Computed values

At the optB88-vdW//r²SCAN+rVV10 level, the reaction [C2H4S2]H* + Ru(EtCp)2 → [C2H4S2]Ru(EtCp)* + EtCpH (Ru(EtCp)2 = bis(ethylcyclopentadienyl)ruthenium) at a full inhibitor layer of 1,2-ethanedithiol (bound by ethanedithiol → C2H5S2* + ½ H2; 3.2 per nm²) on clean ruthenium (0001) surface (1.57 nm² of surface per supercell) (remark: not checked against measurements; other bonds change too) shows a reaction energy (from the separated reactants to the separated products) of -1.73 eV.